Calculated properties

Task: estimate the SevenNet-l3i5 (machine-learned potential) result for MnCoB₂ in No. 11.
Answer: VRH shear modulus G 109.1 GPa, polycrystalline Young's modulus (Hill) 287.9 GPa, Poisson's ratio (Voigt–Reuss–Hill average) 0.319, aggregate compressional wave velocity V_P 7.662 km/s, v_t (polycrystal) 3.949 km/s and Debye temperature from elastic constants 657.1 K